First-principles data

## intermetallic TiCo₅ in F4̄3m, biaxially strained by +0.75% in the (001) plane
MACE-MPA-0 (machine-learned potential) results
volume per atom: 12.0 Å3/atom

## lanthanum indate (LaInO₃) in Pm3̄m
PBEsol+D3 results
photon energy at which the absorption coefficient reaches 10 μm⁻¹: 3.409 eV
reflectance (589 nm): 18.69 %
index of refraction n for 589 nm light: 2.523
k (589 nm): 0.008
index of refraction n for 193 nm light: 2.150
k (193 nm): 1.376

## chromium iridium telluride CrIrTe in Cmcm
HSE06+D3(BJ) results
bulk modulus B_0: 90 GPa

## intermetallic Y₃PdMg₂ in P4/mmm
PET-OMat-S (machine-learned potential) results
frequency of the lowest Γ-point optical mode (negative values denote imaginary frequencies): 64.76 cm^-1

## InPS₃ in Immm
HSE06 results
ΔH_f: -0.29 eV per atom

## magnesium manganese selenide MgMnSe₂ in P4̄m2, at 1.5 GPa
LDA results
volume per atom: 24.2 Å3/atom

## nickel palladium germanide Ni₅PdGe₃ in Amm2
MACE-MPA-0 (machine-learned potential) results
volume per atom: 12.6 Å3/atom

## intermetallic Pd₃Co₃Pt₂Ni₂ in P4mm
PBEsol+DMFT results
largest screened d-shell local moment in the paramagnetic phase: 1.815 Bohr magnetons
highest instantaneous on-site magnetic moment of the d electrons: 1.957 Bohr magnetons